Simulation summary

| Crystal | Case | Method | Remark | Result |
|---|---|---|---|---|
| oxygen interstitial in low-density a-InGaZnO4 with a density of 5.53 g cm⁻³ | charge -2, as an oxide ion, with O bonded to Ga at 1.89 Å, Zn at 1.91 Å, In at 2.09 Å | r²SCAN | a learned potential made the glass | wavenumber of the highest harmonic normal mode of the defect in a frozen host 627 cm-1; Bader charge on that O atom -1.30 e |
| interstitial F in amorphous Ga-Zn oxide (Ga:Zn = 2:1) | charge -1, as a fluoride ion, with F bonded to Ga at 1.98 Å, Ga at 2.04 Å | r²SCAN | a learned potential made the glass | wavenumber of the highest harmonic normal mode of the defect in a frozen host 418 cm-1; Bader charge on that F atom -0.81 e |
| oxygen interstitial (O_i) in a-In-Ga-Zn-O with In:Ga:Zn = 3:1:1 | charge -2, as an oxide ion, with O bonded to In at 2.03 Å, In at 2.13 Å, In at 2.20 Å | r²SCAN | a learned potential made the glass | wavenumber of the highest harmonic normal mode of the defect in a frozen host 587 cm-1; Bader charge on that O atom -1.28 e |
| O at an interstitial site in amorphous In-Ga oxide (In:Ga = 3:1 at. ratio) | charge -2, as an oxide ion, with O bonded to In at 2.13 Å, In at 2.17 Å, In at 2.26 Å, In at 2.38 Å | r²SCAN | a learned potential made the glass | wavenumber of the highest harmonic normal mode of the defect in a frozen host 482 cm-1; Bader charge on that O atom -1.30 e |
| chlorine interstitial (Cl_i) in a-In-Ga-Zn-O with In:Ga:Zn = 2:1:1 | charge -1, as a chloride ion, with Cl bonded to In at 2.62 Å, In at 2.65 Å, In at 2.77 Å, In at 2.96 Å, In at 2.97 Å | r²SCAN | a learned potential made the glass | wavenumber of the highest harmonic normal mode of the defect in a frozen host 294 cm-1; Bader charge on that Cl atom -0.70 e |
| chlorine interstitial (Cl_i) in a-In-Ga-Zn-O with In:Ga:Zn = 2:3:1 | charge -1, as a chloride ion, with Cl bonded to In at 2.54 Å, Ga at 2.56 Å | r²SCAN | a learned potential made the glass | wavenumber of the highest harmonic normal mode of the defect in a frozen host 250 cm-1; Bader charge on that Cl atom -0.67 e |
| nitrogen-on-oxygen substitutional defect in amorphous indium-gallium-zinc oxide (In:Ga:Zn molar ratio of 1:1:2) | charge -1, as a nitride ion, with N bonded to Zn at 1.94 Å, Zn at 1.94 Å, In at 2.11 Å, In at 2.19 Å | r²SCAN | a learned potential made the glass | wavenumber of the highest harmonic normal mode of the defect in a frozen host 651 cm-1; Bader charge on that N atom -1.51 e |
| one added water molecule (whole or as two hydroxyls) in amorphous In-Zn oxide (In:Zn = 1:5) | charge 0, as two hydroxyls, with O bonded to Zn at 1.98 Å, Zn at 2.01 Å, In at 2.25 Å, and O bonded to Zn at 1.98 Å, In at 2.24 Å | r²SCAN | a learned potential made the glass | wavenumber of the highest harmonic normal mode of the defect in a frozen host 2868 cm-1; avg. Bader charge per atom of that O -1.30 e |
| N on O's site in amorphous In-Ga-Zn oxide (In:Ga:Zn = 1:1:4) | charge -1, as a nitride ion, with N bonded to Zn at 1.88 Å, Zn at 1.97 Å, In at 2.15 Å, In at 2.21 Å | r²SCAN | a learned potential made the glass | wavenumber of the highest harmonic normal mode of the defect in a frozen host 588 cm-1; Bader charge on that N atom -1.52 e |
| chlorine-on-oxygen substitutional defect in amorphous indium-gallium-zinc oxide (In:Ga:Zn molar ratio of 5:1:3) | charge +1, as a chloride ion, with Cl bonded to Ga at 2.40 Å, In at 2.53 Å, In at 2.54 Å, In at 2.56 Å | r²SCAN | a learned potential made the glass | wavenumber of the highest harmonic normal mode of the defect in a frozen host 325 cm-1; Bader charge on that Cl atom -0.64 e |
| N on O's site in amorphous In-Ga-Zn oxide (In:Ga:Zn = 1:4:1) | charge -1, as a nitride ion, with N bonded to Ga at 1.82 Å, Ga at 1.83 Å, In at 2.12 Å | r²SCAN | a learned potential made the glass | wavenumber of the highest harmonic normal mode of the defect in a frozen host 852 cm-1; Bader charge on that N atom -1.62 e |
| N on O's site in amorphous In-Ga-Zn oxide (In:Ga:Zn = 1:2:1) | charge -1, as a nitride ion, with N bonded to Ga at 1.83 Å, Ga at 1.86 Å, In at 2.05 Å | r²SCAN | a learned potential made the glass | wavenumber of the highest harmonic normal mode of the defect in a frozen host 789 cm-1; Bader charge on that N atom -1.61 e |